Computed values

CoGe [F-43m] / MS-PBEl (remark: doubtful: it includes the strain energy of another functional's geometry) / total-energy difference E − E_C2/m: 836.5 meV per atom